Computed values

According to r2SCAN+rVV10, B1 scandium monosulphide has a shear modulus of 62 GPa and a Young's modulus E of 156 GPa.
According to HSE06, Sr2GeO4 [P21/c] has a theoretical minimum direct band gap of 5.48 eV, a theoretical band gap in the presence of spin-orbit coupling of 5.48 eV, a D_calc of 4.94 g/cm3 and an energy relative to competing phases of -43 meV/atom.
At the r2SCAN+rVV10 level, Cd2BeTe3 [#36] shows a D_calc of 5.71 g/cm3, an energy relative to competing phases of 13 meV/atom and an atomisation energy per atom of 2.83 eV atom⁻¹.
At the r2SCAN+rVV10 level, the (010) surface plane of Mg4TeSe3 [#31] shows a valence band maximum below the vacuum level of 6.11 eV.